Computed values

IO$_6$PbSc (P312) by GW (G0W0@HSE06) => calculated direct band gap 4.610 eV
BiCuFe (P4/nmm) by HISS => magnetic moment per atom 0.91 Bohr magnetons per atom
Co$_3$FePd$_3$ (R3m) by DFT (PBEsol) => formation enthalpy 0.11 eV atom⁻¹
1T-S$_2$Ta (P-3m1) by BEEF-vdW => C13 4.48 GPa, C33 21.68 GPa, C44 5.05 GPa, ν$_{VRH}$ 0.226
PdRu$_6$Sn$_4$ (P3m1) by DFT (PBEsol) => magnetic moment per atom 0.11 Bohr magnetons per atom
Xe (Im-3m), +3.6% shear strain between [001] and [110] by MGGAC => CBM effective mass 0.48 mₑ
Zn4SSe2Te (P-4m2) by DFT (r2SCAN) => CBM effective mass 0.13 mₑ
HfZr2PtSe8 (C2/m) by r²SCAN+D3(BJ) => volume 24.5 Å³/atom
CaLaIrZn (Amm2) by DFT (PBEsol) => lowest Γ-point phonon frequency excluding acoustic modes (imaginary reported as negative) 78.19 1/cm
KNaO$_6$Ta$_2$ (Amm2), +4.5% biaxial strain in the (001) plane by HSE06@PBE => calculated direct band gap 4.011 eV
LiMgPbPd (F-43m) by vdW-DF3-opt1 => calculated band gap 0.00 eV
FeGe$_2$SeTe$_2$ (Immm) by TM (remark: not the ground state) => N(E) within ~0.2 eV of E$_F$ 0.476 states/eV per atom, DOS spin polarization near E$_F$ -31.89 %, maximum local spin moment 3.128 μB